{"formula": "monoclinic TaTe2(20-1) deposited on orthorhombic Zn2PN3(100), lattice match 2", "xc": "r²SCAN+rVV10", "remark": "this method failed a lab check: work of separation", "work per unit area to separate the interface into two free surfaces [J/m^2]": 0.458}
{"formula": "orthorhombic BaPd(010) deposited on hexagonal WS2(0001)", "xc": "r²SCAN+rVV10", "remark": "this method failed a lab check: work of separation", "work per unit area to separate the interface into two free surfaces [J/m^2]": 0.655}
{"formula": "hexagonal Ru(10-10) deposited on TiSi2(001) [Cmcm]", "xc": "r²SCAN+rVV10", "work per unit area to separate the interface into two free surfaces [J/m^2]": 5.12, "shortest film–substrate distance [Å]": 2.31, "CPD [eV]": 0.279}
{"formula": "R3m InSe(0001) on R-3c Al2O3(0001)", "xc": "r²SCAN+rVV10", "work per unit area to separate the interface into two free surfaces [J/m^2]": 0.371, "shortest film–substrate distance [Å]": 2.79, "dipole-induced potential shift at the interface [eV]": -0.294}